Formula, Symmetry, Case, Method, Remark, Result
WRhNi2, I4/mmm, -0.5% biaxial strain in the (100) plane, WC, "doubtful: the average over energy may be far from the value at the Fermi level itself, and can even change the other way", density of states N(E) averaged over approximately EF ± 0.2 eV 0.717 states/eV per atom
AlMnNi2C, "P4/mmm, #123", -, HSE06, -, density of states N(E) averaged over approximately EF ± 0.2 eV 0.295 states/eV per atom; spin polarization near the Fermi level -1.27 %; max. atomic spin moment ms 3.218 Bohr magnetons
MnAlB, "Cmmm, #65", -, MACE-MPA-0 (machine-learned potential), without LO-TO splitting, highest optical phonon frequency at Γ 838 cm⁻¹
Ge2Ga2Te5, "P-3m1, #164", -1% biaxial strain in the (0001) plane, r²SCAN+rVV10, -, lattice strain perpendicular to the (0001) planes 1.153 %
C14H14N4O4, "P-1, #2", +4.5% biaxial strain in the (100) plane, HSE06+D3, -, longest center-to-vertex distance in the N coordination polyhedron 1.415 Å
CoNiPt2, "Pmmm, #47", Pmmm order with 50% unlike pairs, r2SCAN, -, net magnetic moment μ 0.92 Bohr magnetons per atom
BaMg2Au2, "I4/mmm, #139", -, PBEsol, -, lowest zone-center optical phonon frequency (negative if imaginary) 66.40 cm⁻¹
Zr4HfCrN6, "C2/m, #12", -, AM05, -, density of states N(E) averaged over approximately EF ± 0.4 eV 0.344 states/eV per atom; spin polarization near the Fermi level -9.13 %; max. atomic spin moment ms 1.396 Bohr magnetons